HSEsol gives face-centered cubic Au (-2.4% uniaxial strain along [110]) an electronic density of states near the Fermi level (within about 0.2 eV) of 0.231 states/eV per atom and a mean carrier speed at the Fermi energy of 16.60 10⁵ m/s.
r2SCAN meta-GGA gives Ag3Pd5 (C2/m) (C2/m order with 54% unlike pairs) (remark: doubtful: the average over energy may be far from the value at the Fermi level itself, and can even change the other way) an electronic density of states near the Fermi level (within about 0.2 eV) of 0.780 states/eV per atom.
GGA-PBEsol gives MgZrPd2 (Cmmm) (+1.5% biaxial strain in the (100) plane) an electronic density of states near the Fermi level (within about 0.2 eV) of 0.638 states/eV per atom, a strain energy per atom of 3.475 meV per atom and a half-trace of the in-plane stress tensor (compression negative) of 2.094 GPa.
HSE06 hybrid DFT gives Nb4Ga3 (P6/mmm) an electronic density of states near the Fermi level (within about 0.2 eV) of 0.471 states/eV per atom.
r2SCAN+D3(BJ)-ATM gives YGe3 (Cmcm) (at 4 GPa) an electronic density of states near the Fermi level (within about 0.2 eV) of 0.274 states/eV per atom.
rSCAN gives Sc4RhCo3 (P4/mmm) an electronic density of states near the Fermi level (within about 0.2 eV) of 0.425 states/eV per atom.
GGA-PBEsol gives Nb2Ga (I4/mmm) an electronic density of states near the Fermi level (within about 0.2 eV) of 0.971 states/eV per atom, a mean carrier speed at the Fermi energy of 2.854 10⁵ m/s, a G_VRH of 70.00 GPa, a Young's modulus (Voigt–Reuss–Hill average) of 185.0 GPa, an elastic stiffness c11 of 249.7 GPa and an elastic stiffness c12 of 149.1 GPa.
GGA-PBEsol gives AgCo4 (I4/m) (+1.5% biaxial strain in the (001) plane) an electronic density of states near the Fermi level (within about 0.2 eV) of 0.985 states/eV per atom, a spin polarisation in the vicinity of the Fermi level of -68.75 %, a highest spin magnetic moment among all atomic sites of 1.651 μB, a magnetocrystalline anisotropy per atom (positive favours an easy axis over an easy plane) of 0.031 meV per atom, a MAE per unit volume (positive for easy-axis anisotropy) of 0.425 MJ/m³ and a μ_orb of the most magnetic element of 0.083 μB.
GGA-PBEsol predicts that SrNiCuAu (Pm) (+1% biaxial strain in the (100) plane, other dimensions held) has an electronic density of states near the Fermi level (within about 0.2 eV) of 0.475 states/eV per atom, a strain energy per atom of 1.928 meV per atom and a half-trace of the in-plane stress tensor (compression negative) of 1.598 GPa.
r2SCAN meta-GGA predicts that CuAgPtNiAl4 (Pmmm) has an electronic density of states near the Fermi level (within about 0.2 eV) of 0.210 states/eV per atom.
vdW-DF3-opt1 predicts that Sr3Mg2Sb4 (C2/m) has an electronic density of states near the Fermi level (within about 0.2 eV) of 0.167 states/eV per atom.
PBEsol+D3+SOC gives AuAg2 (Immm) an electronic density of states near the Fermi level (within about 0.2 eV) of 0.262 states/eV per atom and a mean carrier speed at the Fermi energy of 11.47 10⁵ m/s.
DFT-LDA predicts that Hf2ZrO (Cc) has an electronic density of states near the Fermi level (within about 0.2 eV) of 0.374 states/eV per atom.
DFT-LDA predicts that InAl3BSb5 (R3m) has an electronic density of states near the Fermi level (within about 0.2 eV) of 0.045 states/eV per atom.
r2SCAN meta-GGA predicts that TaNb3B4 (Pm-3m) has an electronic density of states near the Fermi level (within about 0.2 eV) of 0.208 states/eV per atom.
GGA-PBEsol gives Ni8Al (I4/mmm) an electronic density of states near the Fermi level (within about 0.2 eV) of 1.346 states/eV per atom, a spin polarisation in the vicinity of the Fermi level of -55.59 % and a highest spin magnetic moment among all atomic sites of 0.396 μB.